First-principles data

HSE06 hybrid DFT gives the (100) face of Zr8Cu [I4/mmm] (4.7 Å thick film) (remark: doubtful: it includes the strain energy of another functional's geometry) a γ_surf of 1.8 J/m2.
TM predicts that the (010) face of Cd4HgSeTe4 [Cm] (4.5 Å thick film) (remark: doubtful: it includes the strain energy of another functional's geometry) has a γ_surf of 0.2 J/m2.
r²SCAN+SOC gives the (010) face of La6GeSe5 [C2/m] (19.3 Å thick film) (remark: doubtful: it includes the strain energy of another functional's geometry) a γ_surf of 0.9 J/m2.
optB86b-vdW gives the (100) face of SrRu2SiP [I4mm] (4.1 Å thick film) (remark: doubtful: it includes the strain energy of another functional's geometry) a γ_surf of 1.9 J/m2.
r2SCAN meta-GGA gives the (110) face of TaNi2Al3 [P4/mmm] (4.0 Å thick film) a γ_surf of 1.9 J/m2.
DFT (PBEsol) gives the (11-20) face of Mg3TiRh4 [R-3m] (6.5 Å thick film) a γ_surf of 1.9 J/m2.
r2SCAN meta-GGA gives the (001) face of Ca2MnN3 [P-1] (11.5 Å thick film) a γ_surf of 1.1 J/m2.
r2SCAN meta-GGA predicts that the (100) surface of Ag2ZnIn [I4/mmm] (8.3 Å film) has a γ_surf of 0.8 J/m2.
r²SCAN+rVV10 predicts that the (11-20) face of KHBr2 [P6_3/mmc] (7.7 Å thick film) has a γ_surf of 0.2 J/m2.
r2SCAN meta-GGA predicts that the (100) face of Ba2Mg6In [C2/m] (10.6 Å thick film) has a γ_surf of 0.5 J/m2.
WC gives the (010) surface of NiCu2Al2 [Cm] (3.5 Å film) (remark: doubtful: it includes the strain energy of another functional's geometry) a γ_surf of 2.0 J/m2.
r2SCAN meta-GGA gives the (110) face of LaYAgCu [F-43m] (5.1 Å thick film) a γ_surf of 0.9 J/m2.
PET-OMat-S (machine-learned potential) gives the (001) face of CoPt5Ni6 [Immm] (5.6 Å thick film) a γ_surf of 2.1 J/m2.
vdW-DF3-opt1 predicts that the (010) face of Bi3AsSe3 [P2_1/m] (10.5 Å thick film) (remark: doubtful: it includes the strain energy of another functional's geometry) has a γ_surf of 0.6 J/m2.
DFT (PBEsol) predicts that the (100) face of Ni2CuIn [I4/mmm] (3.8 Å thick film) has a γ_surf of 1.7 J/m2.
HISS gives the (010) surface of Cs2BaSn2S4 [C2/m] (6.2 Å film) (remark: doubtful: it includes the strain energy of another functional's geometry) a γ_surf of 0.3 J/m2.
r²SCAN+SOC predicts that the (100) surface of YPdAuAg [I-4m2] (6.2 Å film) (remark: doubtful: it includes the strain energy of another functional's geometry) has a γ_surf of 1.2 J/m2.
HSE06 hybrid DFT predicts that the (001) face of Ag2ZnF5 [Cmcm] (15.9 Å thick film) (remark: doubtful: it includes the strain energy of another functional's geometry) has a γ_surf of 0.2 J/m2.
DFT-LDA gives the (100) face of SFMO [I4/m] (8.3 Å thick film) (remark: doubtful: it includes the strain energy of another functional's geometry) a γ_surf of 1.5 J/m2.
DFT (PBEsol) predicts that the (10-10) face of Fe2Co2PtNi [P-3m1] (10.5 Å thick film) has a γ_surf of 2.5 J/m2.
AM05 predicts that the (100) face of BaPt2Zn2 [I4/mmm] (10.8 Å thick film) (remark: doubtful: it includes the strain energy of another functional's geometry) has a γ_surf of 1.2 J/m2.
r²SCAN+D4 gives the (100) surface of InBi3Te4 [I4/mmm] (6.4 Å film) a γ_surf of 0.3 J/m2.
r²SCAN+SOC gives the (110) face of RuPt5 [P4/mmm] (7.7 Å thick film) a γ_surf of 2.2 J/m2.
SevenNet-l3i5 (machine-learned potential) gives the (110) face of TiIrPdCu [F-43m] (10.7 Å thick film) a γ_surf of 1.4 J/m2.
r2SCAN meta-GGA gives the (100) face of SrCo2GeN [Cmcm] (7.8 Å thick film) a γ_surf of 1.5 J/m2.
DFT-LDA gives the (100) face of LaRuGe [P4/nmm] (8.6 Å thick film) (remark: doubtful: it includes the strain energy of another functional's geometry) a γ_surf of 1.3 J/m2.
DFT (PBEsol) gives the (101) surface of Ti5ZnSb2 [I4/mcm] (11.4 Å film) a γ_surf of 1.7 J/m2.
r2SCAN meta-GGA predicts that the (11-20) face of YLuO3 [R3c] (8.5 Å thick film) has a γ_surf of 1.4 J/m2.
HSE06 hybrid DFT predicts that the (11-20) surface of MgZn2P2 [P-3m1] (5.9 Å film) has a γ_surf of 0.9 J/m2.
DFT-LDA predicts that the (110) surface of K3BP2 [C2/c] (18.5 Å film) (remark: doubtful: it includes the strain energy of another functional's geometry) has a γ_surf of 0.3 J/m2.
r²SCAN+SOC predicts that the (101) face of Ta4VMo [P4/mmm] (12.1 Å thick film) (remark: doubtful: it includes the strain energy of another functional's geometry) has a γ_surf of 3.1 J/m2.
DFT (PBEsol) predicts that the (110) face of TiV2Mo [F-43m] (6.5 Å thick film) has a γ_surf of 2.5 J/m2.